A Ga atom (bonded to 4 O; 3.30 Å from the defect) at an O vacancy (charge +2; the missing O was bonded to 1 In and 2 Ga; nearest metals Ga at 2.1 Å, Ga at 2.3 Å, In at 2.4 Å, Ga at 3.1 Å and Ga at 3.2 Å) in non-crystalline In-Ga oxide of metal composition In:Ga = 1:5 was studied in LAK on r2SCAN geometries (remark: such values missed their lab check; a learned potential made the glass; includes a lasting rearrangement of the glass; the sign means little, as η is near 1), where its nuclear quadrupole coupling constant C_Q of ⁷¹Ga equals -18.7 MHz.